DFT results

When Mg3Ga9Al2 in Immm is calculated with r2SCAN, the elastic constant (C44) is 21.0 GPa, the elastic constant (C55) is 14.2 GPa and the elastic constant (C66) is 10.2 GPa.
When RbGaH$_{2}$ in Pnma, #62 is calculated with r2SCAN, the gap slope with pressure is 178 meV/GPa, the computed gap slope with log volume is -2.95 eV, the computed least direct gap slope with log volume is -3.29 eV and the hydrostatic bulk modulus is 16.5 GPa.
We ran r2SCAN on Y$_{6}$CuZn$_{5}$ in Cmmm, #65 and found that its resistivity times mean free path along worst axis is 15.5 ×10⁻¹⁶ Ω m².
We ran r2SCAN on ordered Ba$_{0.5}$Ca$_{0.5}$Pt$_{2}$ in F-43m, #216 and found that its permittivity at 633 nm (ε1) is -8.8 and its permittivity at 633 nm (ε2) is 26.